Calculated properties

At the HSE06 level, triclinic CuMoF₆ (#2) shows an electronic permittivity of 2.70, a refractive index of 1.64, a birefringence of 0.100, a reflectance below the gap of 0.059 and an electronic polarisability of 8.89 Å³ per formula unit.
At the HSE06 level, triclinic Al₁₇O₂₁N₃ (#1) shows an electronic permittivity of 3.15, a refractive index of 1.77, a birefringence of 0.015, a reflectance below the gap of 0.078 and an electronic polarisability of 37.4 Å³ per formula unit.